r2SCAN+rVV10 on rev-vdW-DF2 geometries gives an ordered monolayer of the amine C12H27N (R-NH2 → RNH2*, R = dodecyl) on clean Ni(111) (areal density 4.81 nm⁻², 1-molecule supercell) (remark: this kind of calculation missed its lab check; such changes were mostly too negative) a change in work function after coating (Δφ) of -3.04 eV.